Q: What does DD-r2SCANH with spin-orbit coupling give for NbMoO6H (P2_1, no. 4)?
A: The excess of the smallest direct bandgap over the fundamental bandgap at the DD-r2SCANH level is 0.00 eV.

Task: estimate the DD-r2SCANH result for TiCa2O4 (P4_2/ncm, no. 138).
Answer: excess of the smallest direct bandgap over the fundamental bandgap at the DD-r2SCANH level 0.03 eV

Task: estimate the DD-r2SCANH with spin-orbit coupling result for Bi2AgRbO4 (P-3m1, no. 164).
Answer: excess of the smallest direct bandgap over the fundamental bandgap at the DD-r2SCANH level 1.48 eV

Task: estimate the DD-r2SCANH with spin-orbit coupling result for PbCaClF3 (P4/nmm, no. 129).
Answer: excess of the smallest direct bandgap over the fundamental bandgap at the DD-r2SCANH level 0.11 eV

Q: What does DD-r2SCANH with spin-orbit coupling give for 2H β-gallium(II) selenide?
A: The excess of the smallest direct bandgap over the fundamental bandgap at the DD-r2SCANH level is 0.00 eV.

Task: estimate the DD-r2SCANH with spin-orbit coupling result for K2SrZrF8 (I4/mmm).
Answer: excess of the smallest direct bandgap over the fundamental bandgap at the DD-r2SCANH level 0.00 eV

Task: estimate the DD-r2SCANH with spin-orbit coupling result for NbOCl3·H2O (P21/m).
Answer: excess of the smallest direct bandgap over the fundamental bandgap at the DD-r2SCANH level 0.09 eV

Q: What does DD-r2SCANH with spin-orbit coupling give for BaGeN2 (Cmce, no. 64)?
A: The excess of the smallest direct bandgap over the fundamental bandgap at the DD-r2SCANH level is 0.00 eV.